AuIr2Te3Y6 (C2/m) by r2SCAN+rVV10 -> nearest-neighbour Y–Ir distance 2.78 Å, nearest-neighbour Y–Au distance 2.95 Å, nearest-neighbour Y–Te distance 3.08 Å
CoNiS4 (P2/m) by r2SCAN+rVV10 -> nearest-neighbour Co–S distance 2.22 Å, nearest-neighbour Ni–S distance 2.24 Å
As3Sb (R3m) by r2SCAN+rVV10 -> NN As–As separation 2.57 Å, nearest-neighbour Sb–As distance 2.68 Å
HgO8RuS2 (P-1) by r²SCAN -> nearest-neighbour S–O distance 1.44 Å, nearest-neighbour Ru–O distance 2.00 Å, nearest-neighbour Hg–O distance 2.76 Å
AlGa2Hf (I4/mmm) by r²SCAN -> NN Ga–Ga separation 2.76 Å, nearest-neighbour Hf–Al distance 2.76 Å
Pt5Ta (Cmmm) by r²SCAN -> nearest-neighbour Ta–Pt distance 2.72 Å, NN Pt–Pt separation 2.74 Å
BaHoCo4O7 (Cmc21) by r2SCAN+U -> nearest-neighbour Co–O distance 1.85 Å, nearest-neighbour Ho–O distance 2.21 Å, nearest-neighbour Ba–O distance 2.79 Å
Al7Cu4Y3 (C2/m) by r²SCAN -> nearest-neighbour Cu–Al distance 2.47 Å, NN Cu–Cu separation 2.51 Å, NN Al–Al separation 2.60 Å, nearest-neighbour Y–Al distance 3.03 Å
K2Ni2S4Zr (P-1) by r²SCAN -> nearest-neighbour Ni–S distance 2.25 Å, nearest-neighbour Zr–S distance 2.58 Å, nearest-neighbour K–S distance 3.13 Å
Ca2GaSi3 (Fmmm) by r²SCAN -> NN Si–Si separation 2.32 Å, nearest-neighbour Ga–Si distance 2.37 Å, nearest-neighbour Ca–Si distance 3.17 Å, nearest-neighbour Ca–Ga distance 3.20 Å
CrSi4W (P4/mmm) by r²SCAN -> NN Si–Si separation 2.40 Å, nearest-neighbour Cr–Si distance 2.50 Å, nearest-neighbour W–Si distance 2.59 Å
C20H17O2P (Cc) by r2SCAN+rVV10 -> nearest-neighbour C–H distance 1.08 Å, nearest-neighbour C–O distance 1.22 Å, NN C–C separation 1.38 Å, nearest-neighbour P–O distance 1.50 Å
As2NaPd5 (Immm) by r²SCAN -> nearest-neighbour Pd–As distance 2.42 Å, nearest-neighbour Na–As distance 3.10 Å
B19 PdZr by r²SCAN -> nearest-neighbour Zr–Pd distance 2.85 Å
O7TaY3 (P1) by r²SCAN -> nearest-neighbour Ta–O distance 1.84 Å, nearest-neighbour Y–O distance 2.12 Å
Mg2RhPd (P4/mmm) by r²SCAN -> nearest-neighbour Mg–Rh distance 2.67 Å, nearest-neighbour Mg–Pd distance 2.73 Å
Ag3Al3Ga (P63/m) by r²SCAN -> nearest-neighbour Ag–Al distance 2.75 Å, nearest-neighbour Ag–Ga distance 2.80 Å
As3CuGe2 (Cc) by r²SCAN -> nearest-neighbour Cu–As distance 2.34 Å, nearest-neighbour Ge–As distance 2.41 Å
Ba5CaMg6 (Immm) by r²SCAN -> nearest-neighbour Ca–Mg distance 3.50 Å, nearest-neighbour Ba–Mg distance 3.64 Å
Au5Ni (Cmmm) by r²SCAN -> nearest-neighbour Ni–Au distance 2.78 Å, NN Au–Au separation 2.80 Å
TlGdCu2F8 (I422) by r2SCAN+U -> nearest-neighbour Cu–F distance 1.89 Å, nearest-neighbour Gd–F distance 2.32 Å, nearest-neighbour Tl–F distance 2.76 Å
huntite-type B4Ga3O12Pr by r²SCAN -> nearest-neighbour B–O distance 1.36 Å, nearest-neighbour Ga–O distance 1.92 Å, nearest-neighbour Pr–O distance 2.41 Å
C6H12CoN8O8 (P-1) by r2SCAN+rVV10 -> nearest-neighbour O–H distance 0.97 Å, nearest-neighbour C–H distance 1.08 Å, nearest-neighbour C–N distance 1.16 Å, nearest-neighbour O–N distance 1.23 Å, nearest-neighbour Co–O distance 2.03 Å
CuSc2 (Cmcm) by r²SCAN -> nearest-neighbour Sc–Cu distance 2.73 Å